Simulation summary

Task: estimate the DFT (r2SCAN) result for SrLa₂Au₂ (P4/mbm).
Answer: mean Bader atomic volume of strontium 25.7 Å^3, mean Bader atomic volume of lanthanum 26.6 Å^3 and mean Bader atomic volume of gold 36.0 Å^3

Task: estimate the DFT (r2SCAN) result for La₄CoInBi (Cmcm).
Answer: imaginary dielectric function ε2 (interband only) at 0.5 eV 54, imaginary dielectric function ε2 (interband only) at 0.75 eV 37, imaginary dielectric function ε2 (interband only) at 1 eV 25, imaginary dielectric function ε2 (interband only) at 1.25 eV 19, imaginary dielectric function ε2 (interband only) at 1.5 eV 18 and imaginary dielectric function ε2 (interband only) at 2 eV 15

Task: estimate the DFT (r2SCAN) result for LaMgCuSi2 (I-4m2) (remark: metallic, and in good metals electrons carry most of the heat).
Answer: B/G 1.54, longitudinal wave speed cL 5.70 km s⁻¹, transverse speed of sound 3.36 km s⁻¹, Debye velocity 3.72 km s⁻¹, Debye temperature 415 K and amorphous limit of the lattice thermal conductivity 0.97 W/(m K)

Q: What does DFT (r2SCAN) give for rutile zinc(II) fluoride (P4₂/mnm)?
A: The Zn 3d PDOS per atom integrated over occupied states is 10, the zinc 3d band centre (filled states only, valence band top at zero) is -2.96 eV, the F 2p PDOS per atom integrated over occupied states is 5.8 and the fluorine 2p band centre (filled states only, valence band top at zero) is -2.91 eV.

Q: What does r2SCAN with spin–orbit coupling give for RbMgAlS₃ (Cmcm)?
A: The band gap Eg including spin-orbit coupling (r2SCAN) is 3.55 eV.

Task: estimate the DFT (r2SCAN) result for ZnPdF₆ (R3̄).
Answer: B/G 1.41, longitudinal wave speed cL 4.07 km s⁻¹, transverse speed of sound 2.46 km s⁻¹, Debye velocity 2.71 km s⁻¹, Debye temperature 352 K and amorphous limit of the lattice thermal conductivity 0.95 W/(m K)

Task: estimate the DFT (r2SCAN) result for tetragonal copper cadmium germanium selenide.
Answer: average electron effective mass 0.05 mₑ

Task: estimate the DFT (r2SCAN) result for Li₆MnS₄ (P4₂/nmc).
Answer: nearest-neighbour bond length d(Li–S) 2.41 Å and nearest-neighbour bond length d(Mn–S) 2.42 Å

Task: estimate the r2SCAN+U+rVV10 result for vanadium(IV) fluoride (Pnnm).
Answer: hole mass parallel to the c-axis 8.1 mₑ

Q: What does r2SCAN+rVV10 give for CsNdHgTe₃ (Cmcm)?
A: The electron effective mass me* along the a direction is 0.22 mₑ, the electron effective mass me* along the c direction is 0.32 mₑ and the electron effective mass along the b axis is 0.50 mₑ.

Q: What does r2SCAN+U give for FeCr₂Ti₃(PO₄)₆ (P1)?
A: The mean Bader atomic volume of iron is 9.3 Å^3, the mean Bader atomic volume of chromium is 11.9 Å^3, the mean Bader atomic volume of titanium is 6.9 Å^3, the mean Bader atomic volume of phosphorus is 2.8 Å^3 and the mean Bader atomic volume of oxygen is 15.3 Å^3.

Q: What does DFT (r2SCAN) give for Sc₂Mg₅In (Amm2)?
A: The unscreened plasma frequency is 3.58 eV, the √⟨v_F²⟩ is 4.26 ×10⁵ m/s, the product of electrical resistivity ρ and carrier mean free path λ is 18.2 ×10⁻¹⁶ Ω m², the minimum plasma frequency is 3.45 eV, the max. plasma freq. is 3.73 eV and the ρ0λ along the best axis is 16.0 ×10⁻¹⁶ Ω m².

Task: estimate the DFT (r2SCAN) result for Rb₂Li₃GaO₄ (Ibam).
Answer: Rb 4p PDOS per atom integrated over occupied states 5.9, rubidium 4p band centre (filled states only, valence band top at zero) -9.88 eV, Ga 4s PDOS per atom integrated over occupied states 0.5, gallium 4s band centre (filled states only, valence band top at zero) -4.36 eV, Ga 4p PDOS per atom integrated over occupied states 0.9 and gallium 4p band centre (filled states only, valence band top at zero) -2.31 eV

Task: estimate the DFT (r2SCAN) result for Zr2GeSb (R-3m).
Answer: nearest-neighbour bond length d(Zr–Ge) 2.72 Å and nearest-neighbour bond length d(Zr–Sb) 2.95 Å

Task: estimate the DFT (r2SCAN) result for Am₂O₂Cl (P3̄m1).
Answer: DOS at the Fermi level (SOC included) 1.23 per eV per atom

Q: What does DFT (r2SCAN) give for ScMg₄Zn₇ (P3m1)?
A: The imaginary dielectric function ε2 (interband only) at 3 eV is 12 and the imaginary dielectric function ε2 (interband only) at 5 eV is 3.2.